Simulation summary

## ordered WS₀.₅Se₁.₅ (No. 156), neutral antisite W on the Se sublattice (W_Se) (site 1 of 3), 24-atom supercell
rev-vdW-DF2 results
remark: doubtful: the moment doesn't fit the electron count, so bands are partly filled on this k-mesh
net spin moment of the cell: 1.616 μB
largest spin moment on one atom: 0.880 μB

## SnGeSi2O8 (C2), Fe substituting for Ge, 1 in 4
r2SCAN+rVV10 results
net spin moment of the cell: 4 μB
largest spin moment on one atom: 2.951 μB

## Sn₂AuPd, thin film exposing the (10-10) face, thickness ≈ 15 Å, Sb substituted for the outermost Sn
DFT (r2SCAN) results
remark: doubtful
density of states within about 0.2 eV of the Fermi level: 0.482 states/eV per atom

## TiSiO4 (Cmmm), (100) surface, 12.5 Å film
HSEsol results
ionization energy: 8.8 eV

## Cu3Ti-type SnCu₃, (001) surface, film 9.6 angstroms in thickness
PET-OMat-S (machine-learned potential) results
surface energy: 0.8 J/m2

## Nb₅Ti₂ (No. 12), (110) surface, film 13.5 angstroms in thickness
DFT (LDA) results
remark: doubtful: it includes the strain energy of another functional's geometry
surface energy: 2.4 J/m2

## ordered WGe₀.₅Si₁.₅ (No. 38)
DFT (LDA) results
remark: doubtful
density of states within about 0.2 eV of the Fermi level: 0.121 states/eV per atom

## AlAs, (110) film, about 12 Å thick, with P for the outermost As
DFT (PBE) results
electron affinity: 4.3 eV

## ordered Hf₀.₂₅Ti₀.₇₅Si₂ (No. 5)
DFT (r2SCAN) results
lattice constant a: 3.562 Å
lattice constant b: 13.84 Å
lattice constant c: 7.166 Å

## Al3PN2 (Cmc21)
PBE+D3(BJ) results
remark: doubtful
hole mass (harmonic mean over directions): 1.676 m_e

## ZrHfGe₂O₈ (No. 82), neutral vacant O site (Va_O) (site 2 of 2), 24-atom supercell
DFT (PBEsol) results
largest shift of a host atom: 0.346 Å

## PtGe2 (Pnnm), (001) surface, 5.8 Å film
DFT (PBEsol) results
remark: doubtful
density of states within about 0.2 eV of the Fermi level: 0.442 states/eV per atom

## Ru₂Y₂O₇ (No. 227), neutral vacant O site (Va_O) (next to 4 Y), 44-site supercell, all Δμ = 0 relative to the elemental phases
DFT (LDA) results
defect formation energy: 6.5 eV

## TiZrHf₂O₈ (No. 121), neutral vacant O site (Va_O) (3-fold site), 24-site supercell, all Δμ = 0 relative to the elemental phases
DFT (PBE) results
remark: doubtful
defect formation energy: 5.9 eV

## Al₄Y₃LaO₁₂ (No. 229)
BLYP results
mean electron mass: 0.53 m_e

## GaInSSe (No. 160)
PBE+D3(BJ) results
lowest optical phonon at the zone centre (negative if imaginary): 50.24 cm⁻¹

## ordered In₀.₅Ga₀.₅N, thin film exposing the (11-20) face, film thickness ~8 Å, plane indexed on the ordered lattice, Al replacing the outermost In atoms
DFT (PBEsol) results
electron affinity: 4.6 eV

## RhO₂ (No. 136), (100) surface, film 8.9 angstroms in thickness
SevenNet-l3i5 (machine-learned potential) results
surface energy: 1.5 J/m2

## 4H-SiC (No. 186)
DFT (PBE) results
lattice constant a: 3.093 Å
lattice constant c: 10.12 Å
density: 3.175 g/cm³
mean distance to the nearest neighbour: 1.894 Å
shortest distance between two atoms other than H: 1.892 Å
lab value: a = 3.08 Å (4H, may contain about 1 at% Al, X-ray diffraction), density 3.2 g/cm³ (4-layer polytype, ceramic, sintered, mixed 4H/6H, powder with 1.69 wt% O)

## TiTaNb2N4 (P3m1), Sb substituting for Ta, 1 in 4
r2SCAN+SOC results
density of states within about 0.4 eV of the Fermi level: 0.305 states/eV per atom

## AlGa2As3 (P3m1), (11-20) surface, 10.0 Å film
PET-OMat-S (machine-learned potential) results
surface energy: 0.6 J/m2

## W₆C₅ (No. 12), (110) surface, film 8.7 angstroms in thickness
DFT (PBE) results
remark: doubtful: it includes the strain energy of another functional's geometry
surface energy: 2.2 J/m2

## TiHfCN (P4/mmm), neutral N vacancy, 32-atom cell
SCAN results
density of states within about 0.4 eV of the Fermi level: 0.254 states/eV per atom

## AsGaSe2Te (Cm), sheet, 1 layer
hybrid DFT (HSE06) results
calculated band gap: 0.2 eV

## CaFCl (P63/mmc), (11-20) surface, 3.9 Å film
SevenNet-0 (machine-learned potential) results
surface energy: 0.4 J/m2

## Co₄MoNb (No. 216), Ta dopant on a Nb site (Ta_Nb), 1/4 substitution
PET-OMat-S (machine-learned potential) results
substitution energy: -0.2 eV

## MoAl (No. 65)
DFT (PBE) results
energy of formation: -0.1 eV/atom

## Cd₂MgSeTe₂ (No. 156), (11-20) surface, film 9.1 angstroms in thickness
WC results
electron affinity: 3.8 eV

## RhRu₂ (No. 63)
optB88-vdW results
density of states within about 0.2 eV of the Fermi level: 0.822 states/eV per atom

## GaNi₂HfAs (No. 107), (100) surface, film 7.6 angstroms in thickness
DFT (PBEsol) results
remark: doubtful: it includes the strain energy of another functional's geometry
surface energy: 1.3 J/m2

## TiZrSr₂O₆ (No. 87), (100) surface, film 11.2 angstroms in thickness
DFT (PBEsol) results
mean distance to the nearest neighbour: 2.045 Å
distance between the film's outermost nuclei: 10.42 Å
shortest distance between two atoms: 1.765 Å

## YO (Fm-3m), (001) surface, 9.6 Å film
DFT (PBE) results
density of states within about 0.2 eV of the Fermi level: 0.454 states/eV per atom